{"compound": "orthorhombic B4NpRe", "space_group": "Cmmm, no. 65", "method": "r²SCAN", "volume per atom [Å³/atom]": 10}
{"compound": "monoclinic FeGd2MnO6", "space_group": "P2_1/c, no. 14", "method": "r²SCAN+U+rVV10", "volume per atom [Å³/atom]": 11}
{"compound": "YMnSi", "space_group": "P4/nmm", "method": "r²SCAN", "volume per atom [Å³/atom]": 19}
{"compound": "tetragonal BeHNi2", "space_group": "I-4m2, no. 119", "method": "PBE", "volume per atom [Å³/atom]": 8}